Compound, Space group, Theory, Result
Cs2La4Cu4S9, C2/m, r²SCAN+rVV10, principal component of the electric field gradient at the cesium site 6.35 ×10²¹ V/m²; asymmetry parameter of the electric field gradient at Cs 0.96; abs(CQ) for Cs 0.526 MHz; frequency of the uppermost Cs NQR line 0.102 MHz
orthorhombic LaPd3Si, "Imma, no. 74", DFT (r2SCAN), principal component of the electric field gradient at the lanthanum site 5.40 ×10²¹ V/m²; asymmetry parameter of the electric field gradient at La 0.16; abs(CQ) for La 26.9 MHz; frequency of the uppermost La NQR line 5.75 MHz; principal component of the electric field gradient at the silicon site -2.85 ×10²¹ V/m²; asymmetry parameter of the electric field gradient at Si 0.66
tetragonal Ba2RhPt3Ge4, "P-4m2, no. 115", DFT (r2SCAN), principal component of the electric field gradient at the barium site 1.28 ×10²¹ V/m²; asymmetry parameter of the electric field gradient at Ba 0.85; abs(CQ) for Ba 7.33 MHz; frequency of the uppermost Ba NQR line 4.08 MHz; principal component of the electric field gradient at the rhodium site 3.63 ×10²¹ V/m²; asymmetry parameter of the electric field gradient at Rh 0.00
triclinic C24H16Cl2CuN2O4, "P-1, no. 2", r²SCAN+rVV10, principal component of the electric field gradient at the nitrogen site -5.75 ×10²¹ V/m²; asymmetry parameter of the electric field gradient at N 0.21; abs(CQ) for N 2.84 MHz; frequency of the uppermost N NQR line 2.28 MHz; principal component of the electric field gradient at the copper site -4.68 ×10²¹ V/m²; asymmetry parameter of the electric field gradient at Cu 0.15
monoclinic CoVBr6, "C2/m, no. 12", r²SCAN+U+rVV10, principal component of the electric field gradient at the cobalt site 8.74 ×10²¹ V/m²; asymmetry parameter of the electric field gradient at Co 0.44; abs(CQ) for Co 88.8 MHz; frequency of the uppermost Co NQR line 18.7 MHz; principal component of the electric field gradient at the vanadium site -8.08 ×10²¹ V/m²; asymmetry parameter of the electric field gradient at V 0.68
tetragonal ScMnCu4In2, "P4/mmm, no. 123", DFT (r2SCAN), principal component of the electric field gradient at the scandium site -0.80 ×10²¹ V/m²; asymmetry parameter of the electric field gradient at Sc 0.00; abs(CQ) for Sc 4.24 MHz; frequency of the uppermost Sc NQR line 0.908 MHz; principal component of the electric field gradient at the manganese site 0.85 ×10²¹ V/m²; asymmetry parameter of the electric field gradient at Mn 0.00
monoclinic CaMgNbO4F, "C2/c, no. 15", DFT (r2SCAN), principal component of the electric field gradient at the calcium site 4.89 ×10²¹ V/m²; asymmetry parameter of the electric field gradient at Ca 0.36; abs(CQ) for Ca 4.82 MHz; frequency of the uppermost Ca NQR line 1.02 MHz; principal component of the electric field gradient at the magnesium site -0.85 ×10²¹ V/m²; asymmetry parameter of the electric field gradient at Mg 0.55
orthorhombic RhAsS, "Pca2_1, no. 29", DFT (r2SCAN), principal component of the electric field gradient at the sulfur site 7.21 ×10²¹ V/m²; asymmetry parameter of the electric field gradient at S 0.07; abs(CQ) for S 12.1 MHz; frequency of the uppermost S NQR line 6.06 MHz
trigonal CaIr2P2, "P3_221, no. 154", DFT (r2SCAN), principal component of the electric field gradient at the calcium site -1.48 ×10²¹ V/m²; asymmetry parameter of the electric field gradient at Ca 0.62; abs(CQ) for Ca 1.46 MHz; frequency of the uppermost Ca NQR line 0.300 MHz; principal component of the electric field gradient at the phosphorus site -3.52 ×10²¹ V/m²; asymmetry parameter of the electric field gradient at P 0.37
Y2Cu2Ag, P4/mbm, DFT (r2SCAN), principal component of the electric field gradient at the yttrium site -3.42 ×10²¹ V/m²; asymmetry parameter of the electric field gradient at Y 0.66; principal component of the electric field gradient at the copper site 4.26 ×10²¹ V/m²; asymmetry parameter of the electric field gradient at Cu 0.02; abs(CQ) for Cu 22.7 MHz; frequency of the uppermost Cu NQR line 11.3 MHz
tetragonal AgCd2GaO4, "I-42m, no. 121", DFT (r2SCAN), principal component of the electric field gradient at the silver site 9.44 ×10²¹ V/m²; asymmetry parameter of the electric field gradient at Ag 0.00; principal component of the electric field gradient at the cadmium site 3.93 ×10²¹ V/m²; asymmetry parameter of the electric field gradient at Cd 0.00; principal component of the electric field gradient at the gallium site 0.42 ×10²¹ V/m²; asymmetry parameter of the electric field gradient at Ga 0.00
Li3In2(PO4)3, R-3, DFT (r2SCAN), principal component of the electric field gradient at the lithium site 0.156 ×10²¹ V/m²; asymmetry parameter of the electric field gradient at Li 0.98; abs(CQ) for Li 0.151 MHz; frequency of the uppermost Li NQR line 0.086 MHz; principal component of the electric field gradient at the phosphorus site 2.10 ×10²¹ V/m²; asymmetry parameter of the electric field gradient at P 0.91